ordered AlP<sub>0.4</sub>As<sub>0.6</sub> in #160 / PBEsol / bulk modulus K: 78 GPa
Li<sub>2</sub>PdCd in #225 / PBE / min. optical phonon freq. at Γ (imag. as negative): 85.26 cm-1
CaMg<sub>2</sub>Al<sub>2</sub> in #8, in the unit cell of BaMg<sub>2</sub>Al<sub>2</sub> / PBE / density of states within about 0.2 eV of the Fermi energy: 0.448 states/eV per atom
ordered WS<sub>1.25</sub>Se<sub>0.75</sub> in #156 / PBE+D3(BJ) / unit-cell parameter a: 3.197 Å / c: 24.74 Å / ρ<sub>calc</sub>: 8.586 g/cm3 / mean NN distance: 2.451 Å / minimum distance from Se to its nearest neighbors: 2.520 Å / longest Se–neighbour distance in the first coordination sphere: 2.527 Å
DyCeFe<sub>2</sub>Si<sub>2</sub> in #99, +1% isotropic strain within the (001) plane / PBEsol / unit-cell parameter a: 4.036 Å / c: 6.396 Å / ρ<sub>calc</sub>: 7.500 g/cm3 / mean NN distance: 2.498 Å / minimum distance from Si to its nearest neighbors: 2.317 Å / longest Si–neighbour distance in the first coordination sphere: 2.332 Å
Rh<sub>5</sub>B<sub>4</sub> in #194, +2% axial strain in the [11-20] direction / PBEsol / density of states within about 0.4 eV of the Fermi energy: 0.333 states/eV per atom / energy relative to the unstrained structure: 2.503 meV/atom / σ<sub>uniaxial</sub> (tensile > 0): 3.938 GPa
FePtPdNi in Cmmm, +1.5% biaxial strain in the (001) plane / PBE / cell volume per atom: 13.9 Å^3/atom
HfO2 in P-3m1 / PBE+D3(BJ) / ρ<sub>calc</sub>: 8.364 g/cm3 / mean NN distance: 2.098 Å / unit-cell parameter a: 3.227 Å / c: 4.634 Å / average O-site bond length (3 nearest neighbors): 2.098 Å [experiment: HfO2 (phase not stated): density = 10.2 g/cm³]
CoPd<sub>3</sub>Ni<sub>2</sub> in #38 / MACE-MPA-0 (machine-learned potential) / cell volume per atom: 13.4 Å^3/atom
Zn2SeTe in P3m1, -0.5% biaxial strain in the (11-20) plane / PBE+D3 (remark: without LO-TO splitting) / maximum zone-center phonon frequency (no LO-TO splitting): 215 cm-1
NbBGe<sub>2</sub> in #160, at p = 10 GPa / PBEsol / cell volume per atom: 14.0 Å^3/atom
Li<sub>9</sub>Sn<sub>4</sub> in #194, +0.8% isotropic strain within the (0001) plane / PBE / cell volume per atom: 19.5 Å^3/atom